| Crystal | Symmetry | Case | Theory | Calculated widest gap near the Fermi level [eV] | Calculated gap between filled and empty levels [eV] | experimental value |
|---|---|---|---|---|---|---|
| Sc2Te3 | P-1 | - | HSE06 | 0.965 | 0.965 | - |
| In$_2$Se$_4$Zn | P-42m, tetragonal | tellurium on the selenium site, 1 in 16 | PBEsol | 0.775 | 0.775 | undoped In2Se4Zn (phase not stated): band gap 1.82 eV (one of three discrepant reported values) |